DFT results

Calculations on Sn substituting for Te in kotulskite (PdTe) in P63/mmc (1 in 16) with PBEsol yield an electronic density of states near the Fermi level (within about 0.4 eV) of 0.509 states/eV per atom.
Calculations on Se incorporated on the B sublattice in magnesium boron nitride (Mg3BN3) in P63/mmc (25% Se substitution) with vdW-DF2 (remark: doubtful) yield a total spin moment ms of the cell of 0.101 Bohr magnetons and a largest on-site spin moment of 0.024 Bohr magnetons.
Calculations on the (110) surface of Ta3Mo2Fe in P4/mmm (4.5 Å thick film) with r2SCAN (remark: doubtful) yield a work function φ of 4.56 eV.
With r2SCAN, we obtain for MgAs3P in Pc a strong-absorption edge at α = 10 × 10⁴ cm⁻¹ of 1.974 eV, a reflectance at 589 nm of 36.07 %, an optical constant n at 589 nm of 3.925, an optical constant k at λ = 589 nm of 0.550, an optical constant n at 193 nm of 1.685 and an optical constant k at λ = 193 nm of 2.563.
With OFR2, we obtain for Mg incorporated on the Ti sublattice (site 3 of 3) in Ti5Ir3 in P4/mmm (on 1 of 20 sublattice sites) an electronic density of states near the Fermi level (within about 0.4 eV) of 0.764 states/eV per atom.
With HSE06, we obtain for a neutral Zr vacancy in Zr4AlAs in P4/mcc (24-atom cell) an electronic density of states near the Fermi level (within about 0.4 eV) of 0.622 states/eV per atom.
With r2SCAN+SOC, we obtain for the (110) surface of ordered IrIn0.2Ga0.8 in P4/mmm (8.5 Å thick film) (remark: doubtful: it includes the strain energy of another functional's geometry) a surface energy σ of 1.53 J/m^2.
With HSEsol, we obtain for BaZn2Al2Ga3 in Cm a calculated Eg of 0.00 eV.
With rVV10, we obtain for TiNi2Te3 in P21/m an electronic density of states near the Fermi level (within about 0.4 eV) of 0.850 states/eV per atom.
Calculations on a neutral O interstitial in Zr3CoPtNiAl3 in P3 (27-atom cell, from the pure elements) with r2SCAN+rVV10 yield a formation enthalpy of -2.31 eV.
Calculations on the (010) surface of Ti2V2C3 in C2/m (4.5 Å thick film) with r2SCAN (remark: doubtful: it includes the strain energy of another functional's geometry) yield a surface energy σ of 3.48 J/m^2.
With LDA, we obtain for Ti8MnWCo2 in C2/m a calculated Eg of 0.00 eV.